DFT results

| Compound | Space group | System | Functional | Remark | Result |
|---|---|---|---|---|---|
| h-BN | P63/mmc | interstitial H next to interstitial H, at the measured lattice, charge +1, spin 1/2, about Cs symmetry, nucleus: N with 3 B at 1.46 Å, 1.86 Å from the atom with the most spin | DD-PBE0 on HSE06 geometries | this charge is never the stable one | isotropic hyperfine parameter A_iso of ¹⁴N 18.1 MHz; ¹⁴N anisotropic hyperfine constant b (A∥ = a + 2b) 8.27 MHz; e²Qq/h (¹⁴N) 0.77 MHz; N↑ − N↓ in the atom's Voronoi cell 0.148 electrons |
| an adlayer of C6H6 on Ru(10-15) | - | 1.69 nm² cell | RPBE//rev-vdW-DF2 | not checked against measurements | average chemisorption or physisorption energy per adsorbate at 0.6 per nm², negative if bound -0.94 eV; average chemisorption or physisorption energy per adsorbate at 1.2 per nm², negative if bound -0.91 eV; average chemisorption or physisorption energy per adsorbate at 1.8 per nm², negative if bound -0.80 eV; average chemisorption or physisorption energy per adsorbate at 2.4 per nm², negative if bound -0.67 eV |
| InGaZnO4 in the amorphous phase | - | O atom (bonded to 1 In, 1 Ga and 1 Zn; 3.84 Å from the defect) at interstitial H (charge +1; as a hydroxyl; nearest metals Zn at 2.3 Å, Zn at 2.3 Å, Zn at 2.6 Å, Zn at 2.6 Å and In at 2.8 Å) | DFT (r2SCAN) | such values missed their lab check; a learned potential made the glass; the sign means little, as η is near 1 | C_Q(¹⁷O) 4.45 MHz; η (EFG) 0.91 |
| S substituting for Mo at the coincidence interface of tetragonal MoSi2(110) with Si-terminated 3C-SiC(111) | - | one solute atom per 0.71 nm², matched at 4:9 surface cells, rotated by 0.1°, SiC strained by -2% and -2.3% | DFT (r2SCAN) | this method missed its lab check; an idealized interface, with no sites tried inside the SiC; includes a transfer of charge that parted faces wouldn't have | Rice-Wang ΔW_sep per solute, solute retained on the cleaved SiC surface (< 0 embrittling) -2.70 eV; change in work of separation per unit area, solute on the SiC fracture surface -0.61 J/m2 |
| quartz (SiO2) | P3_221, #154 | interstitial fluorine complexed with an arsenic substitutional on silicon, lowest-energy configuration for each charge state | HSEsol | the supercell may bias an open shell's anisotropy; not checked against measurements | strain derivative of the defect formation energy, dE_f/dε, for biaxial tension in the (001) plane, q = +1, EF at the VBM -7 meV/%; rate of change of the formation energy with uniaxial-stress tensile strain along [100], q = +1, Fermi energy at the valence band edge, lowest value over orientations -21 meV/%; strain coefficient of the formation energy (tension positive) for uniaxial loading along [100] with free lateral relaxation, most positive over orientations, charge +1, Fermi level at EV 8 meV/% |
| bare TiN(100) | - | reaction [C6H5N]H* + MoF6 → [C6H5N]MoF5* + HF at a full inhibitor layer of aniline (bound by aniline → C6H6N* + ½ H2; 4.5 per nm²), less one molecule per cell,, 1.78 nm² cell, gas at 10 Pa | transition-state theory on optB88-vdW//r2SCAN+rVV10 | not checked against measurements; from a constrained structure, not a true saddle; the adsorbed precursor is ionized, so this holds only at about one per cell; the top may be a constrained point on the way into the layer; with estimated vibrations | common logarithm of the forward reaction rate coefficient (per second, from the adsorbed state) at 400 °C 9.9 |
| Ga2O3 in the amorphous phase | - | O atom (neighbours Ga at 1.85 Å (which has 4 O), Ga at 1.88 Å (4 O), Ga at 1.92 Å (4 O); 2.38 Å from the defect) at an O vacancy (charge +2; the missing O was bonded to 3 Ga; nearest metals Ga at 2.4 Å, Ga at 2.4 Å, Ga at 3.0 Å, Ga at 3.2 Å and Ga at 3.5 Å) | DFT (r2SCAN) | not checked against measurements; a learned potential made the glass; includes a lasting rearrangement of the glass; without the cell's charged background, about 0.2 eV higher per unit of positive charge; with the core hole its sign may differ | initial-state O 1s core-level binding energy shift relative to the O average in the defect-free film 0.64 eV; initial-state O 1s core-level shift (CLS) from the same atom's binding energy in the pristine structure 0.66 eV |
| amorphous InGaZnO_x (In/Ga/Zn molar ratio 3/1/2) | - | O atom (bonded to 3 In and 1 Ga; 3.84 Å from the defect) at interstitial H (charge -1; as a hydroxyl; nearest metals Zn at 2.2 Å, In at 2.4 Å, In at 2.6 Å, In at 2.7 Å and Ga at 3.0 Å) | LAK on r2SCAN geometries | such values missed their lab check; a learned potential made the glass; metals trap two of the electrons, and in HSE06 such forms are almost never as stable as charge +1 | C_Q(¹⁷O) -4.00 MHz |
| Mo3Si | Pm-3n | (110) surface, outer planes as cut: Mo2/Mo2/Mo2/Si2 at depths of 0.0/0.9/1.7/2.6 Å | rev-vdW-DF2 | not checked against measurements | workfunction 4.20 eV |
| the reaction CH3CH2C(C)O* + O* → CH3CHC(C)O* + OH* on Mo(321) | - | - | harmonic transition-state theory on r2SCAN+rVV10//rev-vdW-DF2 | the same calculation in rev-vdW-DF2 missed its lab check on barriers | common logarithm of the rate constant of the forward reaction in s⁻¹ per site, at 200 °C and unit coverages -0.1; common logarithm of the rate constant of the forward reaction in s⁻¹ per site, at 300 °C and unit coverages 2.1; common logarithm of the rate constant of the forward reaction in s⁻¹ per site, at 400 °C and unit coverages 3.8; lg(k_rev/s⁻¹) at 300 °C, site-normalised, unit coverages 6.7 |
| AlCl/Al3Ta(110) adlayer system with Al termination | - | simulation cell of 1.4 nm² in the surface plane | r2SCAN+rVV10//rev-vdW-DF2 | not checked against measurements; at best metastable in rev-vdW-DF2 | average chemisorption or physisorption energy per adsorbate at 0.7 per nm², negative if bound -1.85 eV; average chemisorption or physisorption energy per adsorbate at 7.2 per nm², negative if bound -2.36 eV; average chemisorption or physisorption energy per adsorbate at 10.8 per nm², negative if bound -2.12 eV; average chemisorption or physisorption energy per adsorbate at 11.5 per nm², negative if bound -1.98 eV |
| antipolar orthorhombic Hf0.5Zr0.5O2 (space group Pbca) in which yttrium and gadolinium substitute for 3.12% and 3.12% of the cations, respectively, and 1.56% of the oxygen sites are left empty to compensate | - | 0 GPa, Hf15Zr15YGdO63 quasirandom supercell, single configuration | DFT (r2SCAN) | not checked against measurements | energy relative to the polar orthorhombic Pca2_1 phase -9.2 meV per formula unit |
| tetragonal (P42/nmc) Hf0.5Zr0.5O2 with Ga on 6.25% of the cation sites and compensating vacancies on 1.56% of the O sites | - | clamped to the polar phase's (001) plane at -1% biaxial strain, in its own lowest orientation, one quasi-random Hf15Zr15Ga2O63 cell | r2SCAN+rVV10 | not checked against measurements | smallest pseudocubic lattice constant 4.977 Å; intermediate pseudo-cubic cell parameter 5.076 Å; largest pseudocubic lattice parameter 5.191 Å |
| amorphous InGaZnO_x (In/Ga/Zn molar ratio 4/1/1) | - | O atom (bonded to 4 In; to 3 In without the defect; 2.97 Å from the defect) at interstitial H (charge -1; as H on metal; nearest metals Zn at 1.8 Å, In at 1.8 Å, In at 2.8 Å, Ga at 2.9 Å and In at 3.0 Å) | HSE06 on r2SCAN geometries | such values missed their lab check; a learned potential made the glass; usually not the lowest form at this charge | C_Q(¹⁷O) 5.39 MHz |
| H interstitial in amorphous In-Zn-O (In:Zn = 5:1) | - | mean over samples, Fermi level at the conduction band minimum, against ½H2 | DD-PBE0 | a learned potential made the glass; not checked against measurements | minimum formation energy among the sites for charge +1 -1.36 eV; formation energy of the charge -1 defect at its most stable site, with only hydrides counted in the -1 state 0.70 eV |
| gaseous ZrCl2 | - | name: zirconium dichloride | ωB97M-V without VV10//ωB97X-D3(BJ) | - | magnitude of the dipole moment 1.78 D |
| Si4O5N2-covered Si(001) | - | Si atom (bonded to 1 O at 1.60 Å and 3 N at 1.69 to 1.89 Å; 0.0 Å from the defect's centre; 1.4 Å into the amorphous Si4O5N2 from the interface) at a Si dangling bond (backed by two N and one O) (charge +1; 1.4 Å into the amorphous Si4O5N2 from the interface) in a stack | hybrid DFT (HSE06) | one small model of the interface | ground-state intrinsic atomic orbital charge q_IAO of Si 1.62 e |
| single Sc atom on defective monolayer h-BN (divacancy, free-standing) | - | - | r2SCAN+rVV10 | not checked against measurements; leaving the opening costs more | penetration barrier through the sheet from the landing site 0.91 eV |
| H interstitial in amorphous Ga-Zn-O (Ga:Zn = 1:1) | - | mean over samples, Fermi level at the conduction band minimum, against ½H2 | HISS | a learned potential made the glass; not checked against measurements | minimum formation energy among the sites for charge +1 -0.14 eV; formation energy of the charge -1 defect at its most stable site, with only hydrides counted in the -1 state -0.40 eV |
| bare Cu(111) | - | O atom (in OH; bonded to H, and to 3 Cu of the surface) of reacted HO2 (split into OH (on Cu) and O (on Cu)), coverage 1.14 per nm² | r2SCAN ΔSCF on r2SCAN+rVV10 geometries | other products may be lower | O 1s binding energy (referenced to the Fermi level, calibrated to one measured line) 531.16 eV |
| isolated neutral Ni–Ge atom pair | - | for the lowest-energy unrestricted determinant found | scalar-relativistic r2SCAN | - | difference between the numbers of majority- and minority-spin electrons at 1.3 Å 2; difference between the numbers of majority- and minority-spin electrons at 1.4 Å 0.00; difference between the numbers of majority- and minority-spin electrons at 1.5 Å 0.00; difference between the numbers of majority- and minority-spin electrons at 1.6 Å 0.00; difference between the numbers of majority- and minority-spin electrons at 1.8 Å 0.00 |
| amorphous silicon oxycarbide with 9% C and no H (modelled as Si42C10O64) | - | reaction Si-O + HF → Si-F + H-O of one molecule with one Si-O bond, at one 1.61 Å bond picked as typical, with the attacked Si bonded to 4 O, and the leaving O to 2 Si at an angle of 122° to the bond | r2SCAN+rVV10 | the glass is a bond-switching model | zero-point contribution to the precursor-state energy (referenced to the gas-phase molecule and pristine glass) 0.07 eV |
| gas-phase reaction SnCl4(OH2) → SnCl4 + H2O | - | - | PBE0-D3(BJ) | - | Sn-L bond length in the reactant (L = leaving ligand, bound through O) 2.473 Å; overall Wiberg-Mayer bond order between the leaving ligand and the rest of the complex 0.18; relaxed force constant of the dissociating bond 23 N/m; Q_Bader(L), L = leaving ligand, reactant geometry 0.04 e; electronic dissociation energy with fragments kept at their geometries in the reactant 56 kJ/mol |
| wurtzite ZnO | P63mc | Ru on Zn's site, charge +3, spin 1/2, about Cs symmetry, nucleus: Ru with 5 O at 1.77 to 2.08 Å, part of the defect and with the most spin | DD-PBE0 on HSE06 geometries | transition-metal guests' couplings missed their lab check; the orbital term is left out, and may be large | isotropic hyperfine coupling constant a_iso for ruthenium-101 68.9 MHz; ¹⁰¹Ru anisotropic hyperfine constant b (A∥ = a + 2b) 33.2 MHz |
| CH3NCH2(ads) → CH3NCH(ads) + H(ads) on the Rh(111) surface | - | - | rev-vdW-DF2 | - | C-H separation at the saddle point for the dissociating bond 1.45 Å; abs(ν_imag) at the TS, rigid slab 695 cm-1; q_ads(TS), net Bader charge -0.24 e; ΔZPE‡ (forward) -0.13 eV |
| HfO2:Ca (Pca2₁, 3.12% cation-site substitution, 1.56% of O sites vacant for charge balance) | - | (001) film, εxx = εyy = -1%, single SQS cell (Hf31CaO63) | DFT (r2SCAN) | not checked against measurements | mean static dielectric constant at fixed strain 20.6; out-of-plane static relative permittivity of the film, strain-clamped 21.8; ⟨ε∞⟩ 4.65; static dielectric tensor component ε11 at fixed strain, with 1 along the long axis a 18.4; ε22(0), electronic plus ionic, at fixed strain 21.6; clamped static relative permittivity along the polar axis c 21.8 |
| Ge–O bond rupture in GeH3-OH on reaction with HF in aqueous medium | - | explicit solvation by 3 further H2O, 1 mol dm⁻³ etchant, by an associative mechanism | PBE0-D3(BJ)/SMD//B3LYP-D4 | this method missed its lab check | Gibbs energy of activation at 25 °C taken as the largest increase from the reactants or any preceding minimum 62.2 kJ/mol; common logarithm of the transition-state theory (TST) rate per bond per second in 1 molar etchant at 25 °C 1.9 |
| isolated neutral Cr–W atom pair | - | for the lowest-energy unrestricted determinant found | scalar-relativistic r2SCAN | - | difference between the numbers of majority- and minority-spin electrons at 1.4 Å 0.00; difference between the numbers of majority- and minority-spin electrons at 1.5 Å 0.00; difference between the numbers of majority- and minority-spin electrons at 1.6 Å 0.00 |
| H2O2 + Si(OH)4 → H2O + Si(OH)3(OOH) (in water) | - | 1 mol dm⁻³ in pure water, undissociated forms, no explicit solvent | LC-ωPBE-D3(BJ)/SMD//B3LYP-D4 | checked against only a few measurements | reaction free energy at 25 °C 26.2 kJ/mol |
| monoclinic β-Ga2O3 (C2/m) with 8.33% of the Ga atoms replaced by Mo (3.2×10²¹ cm⁻³) | - | uncharged dopants in a regular array, each next to 6 oxygen atoms, r2SCAN lattice as before doping, SOC ignored | TASK on r2SCAN geometries | not checked against measurements | Mo contribution to the conduction band minimum 1.7 %; conduction band edge spin splitting (minority minus majority) 0.091 eV |
| freestanding HfO2 membrane with (001) faces and 2 cation layers, derived from the polar oIII polymorph (Pca2_1) | - | polar axis [001], adsorbed F⁻ on the + face and O → F on the − face, 1 each per 26 Å², faces named by the polarization before relaxation | r2SCAN+rVV10 | not checked against measurements; the film left that phase as it relaxed, and what it became depends on the search | mean bond distance from O to its 4 nearest-neighbor cations at the surface the polarization points toward 2.19 Å; mean net Bader charge of O coordinated to 4 metal atoms at the positive polar face -1.34 e |
| Ce-doped InGaZnO4 (R3m, 11.1% of Ga sites substituted, 1.4×10²¹ cm⁻³) | - | Ga/Zn layer-ordered crystal, periodic neutral dopants, pristine r2SCAN cell, no SOC | DFT (r2SCAN) | not checked against measurements; dopant states pin the Fermi level, so the carrier count is an estimate | mean energy of the lowest majority-spin Ce f level in the conduction band (above the valence band edge) 2.48 eV; bottom of the lowest majority-spin Ce f level in the conduction band (above the valence band edge) 2.36 eV; top of the lowest majority-spin Ce f level in the conduction band (above the valence band edge) 2.53 eV; filling of the lowest majority-spin Ce f level in the conduction band 91 %; share on Ce of the lowest majority-spin Ce f level in the conduction band 83 % |